La2PtCu3Al4 [C222, no. 21], Sn_Al (site 2 of 3), substituted fraction x = 1/12
functional: r²SCAN+rVV10
density of states N(E) averaged over approximately E_F ± 0.4 eV: 0.567 states/eV per atom

R-phase BiFeO3, Hf_Bi, substituted fraction x = 1/6
functional: DFT (PBEsol)
energy of substitution: -5.2 eV

VRuCoSi3 [R3m, no. 160], neutral native vanadium interstitial, 24-atom simulation cell
functional: DFT (PBEsol)
density of states N(E) averaged over approximately E_F ± 0.4 eV: 0.505 states/eV per atom

AcIrH6 [R-3m, no. 166], Zr_Ac, substituted fraction x = 1/4
functional: DFT (PBEsol)
a-axis lattice constant: 4.621 angstrom
lattice constant c: 11.81 angstrom
avg. dopant–NN distance (12 neighbors): 2.351 angstrom
relative change in mean atomic volume: -6.565 %

Fe5Ga [C2/m, no. 12], (100)-oriented surface, film thickness 3.4 Å
functional: r²SCAN+SOC
E_surf: 2.4 J/m2

ScZrGa4 [F-43m, no. 216], Ti_Zr, substituted fraction x = 1/4
functional: DFT (r2SCAN)
energy of substitution: 0.7 eV

Cs2CdAsH [P21/m, no. 11], (100)-oriented surface, film thickness 14.5 Å
functional: DFT (r2SCAN)
ionization potential: 2.2 eV

Cd4HgO5 [C2/m, no. 12], (100)-oriented surface, film thickness 9.6 Å
functional: DFT (r2SCAN)
WF: 5.0 eV

Y2Ir4GeSi3 [P-4m2, no. 115], V_Ir^{0} (site 2 of 3), 30-site supercell, all Δμ = 0 relative to the elemental phases
functional: PET-MAD-S 1.6 (machine-learned potential)
formation energy: 2.5 eV

NaScAs2O7 [C2, no. 5], Sn_As, x_Sn = 10%
functional: hybrid DFT (HSE06)
calculated largest gap near E_F: 3.272 eV
calculated energy of the lowest unoccupied state relative to the highest occupied state: 2.125 eV
net spin magnetization integrated over the cell: 1 μB
maximum local spin moment: 0.830 μB

NaAu3HfTe4 [P-43m, no. 215], V_Au^{0}, 36-site supercell, all Δμ = 0 relative to the elemental phases
functional: DFT (PBEsol)
formation energy: 0.7 eV

Au6CuAl2 [Fmmm, no. 69]
functional: WC
density of states N(E) averaged over approximately E_F ± 0.2 eV: 0.286 states/eV per atom

MoCoP [Pnma, no. 62], (100)-oriented surface, film thickness 11.5 Å
functional: DFT (r2SCAN)
avg. NN distance r_NN: 2.246 angstrom
film thickness (nucleus to nucleus): 11.28 angstrom
minimum interatomic distance: 2.137 angstrom

AgCd2GaSe4 [Cm], (010) surface, 4.2 Å film
functional: HSE03
conduction band minimum below the vacuum level: 3.6 eV

LaPdIn4 [Cmcm, no. 63], (110)-oriented surface, film thickness 13.2 Å
functional: DFT (r2SCAN)
WF: 3.6 eV

Sc4CNO2 [I4/mmm, no. 139], V_C^{0}, 40-atom simulation cell
functional: DFT (r2SCAN)
density of states N(E) averaged over approximately E_F ± 0.4 eV: 0.219 states/eV per atom